Simulation summary

When PbCuSbTe3 (P21/m, monoclinic) is calculated with HSE06, the ⟨d⟩ from the Pb site to its 10 NNs is 3.416 Å.

We ran r2SCAN on PbGeAs2O8 (C2/m, monoclinic) and found that its ⟨d⟩ from the Pb site to its 10 NNs is 2.842 Å.